First-principles data

compound, space group, method, remark, energy relative to the ordered Fd-3m structure [meV atom⁻¹]
NbW, "P4/nmm, #129", DFT-PBEsol, doubtful, 21.52